First-principles data

crystal	symmetry	method	calculated E$_{gap}$ [eV]
trigonal CsKThBr$_{6}$	P$\bar{3}$1c, no. 163	HSE06 hybrid DFT	5.76
triclinic Rb$_{2}$SiP$_{4}$O$_{13}$	P$\bar{1}$, no. 2	HSE06 hybrid DFT	7.32
rhombohedral NiMn$_{2}$V$_{3}$(PO$_{4}$)$_{6}$	R3, no. 146	HSE06 hybrid DFT	2.49
monoclinic Na$_{2}$UTi$_{2}$Te$_{6}$	C2/m, no. 12	HSE06 hybrid DFT	0.70
rhombohedral K$_{2}$PbZr$_{3}$O$_{8}$	R3m, no. 160	HSE06 hybrid DFT	4.77
orthorhombic CsCdCmTe$_{3}$	Cmcm, no. 63	HSE06 hybrid DFT	2.28
orthorhombic CoNb$_{4}$Te$_{4}$	Pbam, no. 55	HSE06 hybrid DFT	0.00
cubic MgCd$_{3}$O$_{4}$	P$\bar{4}$3m, no. 215	HSE06 hybrid DFT	1.83
Y2Fe6Ge3	P-62m	r2SCAN meta-GGA	0.00
tetragonal La$_{2}$MgNi$_{3}$Sb$_{4}$	P$\bar{4}$m2, no. 115	r2SCAN meta-GGA	0.00
tetragonal K$_{2}$NiCl$_{5}$	I4mm, no. 107	HSE06 hybrid DFT	1.36
monoclinic NaSr$_{2}$ReO$_{6}$	P2$_{1}$/c, no. 14	HSE06 hybrid DFT	3.60
LaAu5S4	P-1	HSE06 hybrid DFT	1.62
C11H10BrF3N2O3S	P-1	HSE06 hybrid DFT	5.04
orthorhombic K$_{2}$Fe(SO$_{4}$)F$_{3}$	Pbcn, no. 60	HSE06 hybrid DFT	4.08
monoclinic K$_{4}$CdZnGe$_{2}$	C2/m, no. 12	HSE06 hybrid DFT	0.53